Crystal & Space group & Method & Magnetic moment per atom [μ_B/atom] \\
\hline
BaNi2Pt6HgSi8 & P1 & DFT-PBEsol & 0.00 \\